Simulation summary

With LAK on r2SCAN geometries, we obtain for an H atom (of a hydroxyl; nearest O at 0.980 and 1.73 Å; its O has Ga at 2.10 Å (which has 6 O), In at 2.13 Å (6 O), In at 2.33 Å (5 O)) at interstitial H (charge +1; as a hydroxyl; nearest metals Ga at 2.3 Å, In at 2.4 Å, Ga at 2.5 Å, In at 2.7 Å and Ga at 2.8 Å) in a-InGaO (In:Ga = 1:5) (remark: such values missed their lab check, which had only other elements; a learned potential made the glass) a quadrupole coupling C_Q of ²H of 0.235 MHz and a field-gradient asymmetry η of 0.13.
Calculations on an H atom (of a hydroxyl; nearest O at 0.975 and 1.85 Å; its O has Zn at 2.03 Å (which has 4 O), In at 2.22 Å (5 O), Ga at 2.27 Å (5 O)) at interstitial H (charge +1; as a hydroxyl; nearest metals Zn at 2.2 Å, Zn at 2.4 Å, In at 2.6 Å, Zn at 2.6 Å and Ga at 2.9 Å) in amorphous indium gallium zinc oxide with an atomic ratio of In:Ga:Zn = 1:3:2 with r2SCAN (remark: such values missed their lab check, which had only other elements; a learned potential made the glass) yield a quadrupole coupling C_Q of ²H of 0.256 MHz and a field-gradient asymmetry η of 0.08.